compound; space group; functional; remark; total magnetic moment per atom [Bohr magnetons per atom]
Na2CoO3; Cmc21; r²SCAN; -; 0.0
Ba1 Co1 O5 Sm2; Immm; PBE; 4f moments left out; 0.0
F6 K1 V1; R-3m; PBE+U; -; 0.0
C1 Mg1 Zn1; F-43m; r²SCAN; -; 0.0
LiTi2O4 spinel; -; PBEsol; -; 0.0
Mn5 Rb2 Te6; Cm; PBE; -; 0.0
Cd1 Cs1 Pr1 Se3; Cmcm; r2SCAN+rVV10; 4f moments left out; 0.0
K1 Se6 U2; Immm; PBE; -; 0.4
Np1 Rh2 Sb2; I4/mmm; PBE; -; 0.0
H1 V2; I41/amd; r²SCAN; -; 0.0
Y3 Zn11; Immm; r²SCAN; -; 0.0
Cr1 La2 O6; C2/c; PBE; -; 0.0
Ge1 Rh2; Pnma; r²SCAN; -; 0.0
CsRb2Au3P2; R-3m; r2SCAN+rVV10; -; 0.0
B1 F4 Hg2; P-3m1; r²SCAN; -; 0.0
ordered HfI0.5Br1.5; Cm; r2SCAN+rVV10; -; 0.0
Ga1 I3 Li1; P-31m; r2SCAN+rVV10; -; 0.0
Er2 Ni1 Sb2; P-4m2; r²SCAN; 4f moments left out; 0.0
B2 Ni1 O6 Sn1; R-3; r2SCAN+U; the magnetic order is undecided; 0.2
In4 Sr1; I4/mmm; r²SCAN; -; 0.0
Li2 Mn1 N2; P-3m1; r2SCAN+rVV10; -; 0.0
half-Heusler NbCoSb; F-43m; r²SCAN; -; 0.3
Au3 Te4 Tl4; P2/m; r2SCAN+rVV10; -; 0.0
RbMgP; P63/mmc; PBE; -; 0.0
Gd5Si2Sb2; Cmce; PBE; -; 4.1
H3 K1 O12 U4; R3; r2SCAN+U; -; 0.0
In1 La1 Se2; Amm2; HSEsol; -; 0.0
C6H3N2Br5; P1; r2SCAN+D4; -; 0.0
InBO2; R3; r²SCAN; -; 0.0
B1 Cu1 S3 Zn1; Cc; r²SCAN; -; 0.0
Al1 O4 Os1; Cmmm; r²SCAN; -; 0.0
FeOCl·H2O; P-1; r2SCAN+rVV10; -; 0.0